Computed values

Formula	Symmetry	Case	Theory	Remark	E_vac − E_CBM [eV]	measured
K₆O₂Se(11-20)	P-31m	10.3 Å thin film	r2SCAN+D3(BJ)-ATM	-	0.92	-
La2CrO6	C2/c	(001) surface, 8.0 Å film	GGA-PBEsol	-	3.02	-
TaAsO₅(100)	P4/n	10.0 Å thin film	OFR2	-	5.00	-
Sn₂Ge₃SeTe₄(11-20)	R3m	6.5 Å thin film	GGA-PBEsol	doubtful: the cell's symmetry or starting geometry may have kept it from a lower structure	4.28	-
rock salt lead monotelluride(110)	Fm-3m	13.7 Å thin film	PBE0@PBE	-	3.46	PbTe (cubic, Fm-3m): electron affinity 4.6 eV (298 K)
Ba₄SiCl₄(001)	C2/m	9.7 Å thin film	r2SCAN+D3(BJ)-ATM	-	2.11	-
HfSbTe	Immm	(100) surface, 3.8 Å film	AM05	-	3.94	-
yttrium selenide fluoride (YSeF)	P6₃/mmc	(11-20) slab, 3.9 Å thin film	vdW-DF2	-	5.14	-
calcium dioxide (CaO₂)	C2/c	(010) slab, 7.1 Å thin film	r²SCAN	-	1.23	-
NaScGe2O6	C2/c	(001) surface, 10.7 Å film	r2SCAN+D3(BJ)-ATM	-	3.91	-
GaAl₂PAs₂(100)	Immm	3.6 Å thin film	GGA-PBEsol	-	4.67	-
GaBiO4	Cmmm	(010) surface, 10.1 Å film	GGA-PBEsol	-	7.50	-
CaHOF	Pmn21	(100) surface, 7.0 Å film	r2SCAN+rVV10	-	1.36	-
AlN	P42/mnm	(110) surface, 9.4 Å film	GGA-PBEsol	-	3.47	AlN (wurtzite, P63mc): electron affinity 1.9 eV (298 K)
Ta₂VO₆(010)	C2/m	7.4 Å thin film	HSE	-	2.11	-
RbSrSb(100)	P4/nmm	8.4 Å thin film	GGA-PBEsol	-	2.64	-
HgGa₂Se₂(010)	C2/m	7.5 Å thin film	TM	-	3.92	-
Sr2OPo	P4/nmm	(001) surface, 9.5 Å film	HSE	-	1.89	-
barium tellurate (BaTeO₄)	P2₁/c	(001) slab, 20.3 Å thin film	sX-LDA	-	2.66	-
LiScAuAl(110)	F-43m	4.5 Å thin film	WC	-	3.44	-
ScOBr	Pmmn	sheet, 1 layer	r2SCAN+D3(BJ)-ATM	-	3.86	-
magnesium carbodiimide (MgCN₂)	Pnma	(010) slab, 6.5 Å thin film	r2SCAN+rVV10	-	1.63	-
Ga₂SeS	R3m	2D form, 1L	PBE0@PBE	doubtful	2.93	-
CsNaZnS2	-	(001) film, about 8 Å thick (on the ordered crystal's own axes), with Te for the outermost S	HSE	-	2.57	-